Calculated properties

According to optPBE-vdW, SnHgCuAgTe$_4$ [I$\bar{4}$] (at 2 GPa) has a mean atomic volume of 32.0 Å³ per atom.
According to r²SCAN, In$_2$CuAuO$_4$ [P$\bar{6}$m2] has a density of 8.094 g/cm^3, a mean nearest-neighbor separation of 1.999 Å, an a of 3.314 Å, a length of lattice vector c of 11.96 Å and a ⟨d⟩ from the In site to its 6 NNs of 2.182 Å.
According to HSE, Pb$_2$RhRuBa$_2$ [P$\bar{4}$m2] has a calculated band gap E$_g$ of 0.00 eV.
At the r²SCAN level, Ba$_4$N$_2$HI [R$\bar{3}$m] shows a calculated band gap E$_g$ of 1.37 eV.
According to HSE, CsRb2Ir3O6 [Cm] has a ⟨d⟩ from the O site to its 3 NNs of 2.094 Å.
According to GGA-PBEsol, HfBa$_2$S$_2$Se$_2$ [I4/mmm] (+2.4% biaxial strain in the (001) plane) (remark: without LO-TO splitting) has a highest-frequency Γ mode without LO–TO splitting of 307 cm^-1.
At the PET-OMat-S (machine-learned potential) level, Ir$_5$Sr [P6/mmm] shows an E$_{form}$ of 0.04 eV atom⁻¹.
According to HSE, Fe$_3$MoSi$_2$ [P4/mmm] (+1.6% uniaxial strain along [001], other dimensions held) has a softest optical mode frequency at q = 0 (negative if unstable) of 142.0 cm^-1.
According to mBEEF, ZnHg$_2$PbS$_4$ [I$\bar{4}$2m] has a mean atomic volume of 26.4 Å³ per atom.
According to GGA-PBEsol, MgAu2ZnSn [P3m1] (on the lattice of MgAu2ZnAl) has a softest optical mode frequency at q = 0 (negative if unstable) of 48.34 cm^-1.
At the PET-OMAD-S (machine-learned potential) level, Hf$_5$BN$_4$ [I4/m] shows a bulk modulus of 238 GPa.
At the r2SCAN+rVV10 level, Ti2Co2Ag [Immm] shows an E$_{form}$ of -0.03 eV atom⁻¹.
According to LDA, ordered Hf$_{0.75}$Zr$_{0.25}$O$_2$ [P$\bar{4}$m2] (-2.25% biaxial strain in the (100) plane) has a calculated minimum direct band gap of 4.148 eV.
According to GGA-PBEsol, ordered Mg$_{0.5}$Cd$_{0.5}$S$_{0.5}$Se$_{0.5}$ [R3m] (-0.75% biaxial strain in the (0001) plane) (remark: without LO-TO splitting) has a highest-frequency Γ mode without LO–TO splitting of 317 cm^-1.
At the r²SCAN level, Sn$_2$Hg$_3$Cs$_2$S$_8$ [P$\bar{1}$] shows an E$_{form}$ of -0.68 eV atom⁻¹.
According to BEEF-vdW, InAgAu [F$\bar{4}$3m] has a mean atomic volume of 24.1 Å³ per atom.